First-principles data

compound  space group  case  theory  distance from the Er atom to its nearest neighbour, Se (charge 0) [Å]  displacement of the Er atom from the lattice site (charge 0) [Å]
rhombohedral Bi2Se3  R-3m  Er on Bi's site  HSE06  2.85  0.15